{"formula": "amorphous Ta2O5 with 4.7 OH/nm²", "case": "reaction O-H* + Ru(EtCp)2 → O-Ru(EtCp)* + EtCpH (Ru(EtCp)2 = bis(ethylcyclopentadienyl)ruthenium) at a full inhibitor layer of butylphosphonic acid (bound by BuPO3H2 + OH* → PC4H10O3* + H2O; 4.7 per nm²), less one molecule per cell,, 1.27 nm² surface unit cell", "xc": "rev-vdW-DF2//r2SCAN+rVV10", "remark": "not checked against measurements; one patch of a glass that a learned potential made; the reference layer relaxed to a lower form; the separated products may be too high; the slab has a lower form", "reaction energy (from the separated reactants to the separated products) [eV]": 1.90}
{"formula": "freestanding Al2O3 thin film with (001) surfaces and 6 cation layers derived from the bulk θ structure (C2/m)", "case": "indexed on a 11.8 × 2.9 × 5.6 Å cell, 2×1 cell, with 1 × (3 O replaced by 2 N) on each face per 34 Å² cell", "xc": "r2SCAN+rVV10", "remark": "not checked against measurements", "mean bond length of O bound to 4 cations (at the surface) [Å]": 1.97, "mean Bader charge of O bound to 4 cations (at the surface) [e]": -1.69}